Computed values

| Compound | Space group | System | Method | Result |
|---|---|---|---|---|
| YbAgBi | #186 | - | r²SCAN+rVV10 | magnetic moment per atom 0.0 μB/atom |
| LuOCl | P4/nmm | - | PBE | volume per atom 20 A^3/atom |
| ScMgB | #194 | spin polarisation off | r2SCAN | volume per atom 17 A^3/atom |
| K2Ti4F13 | #107 | - | r²SCAN+U | crystal density 3.26 g/cc |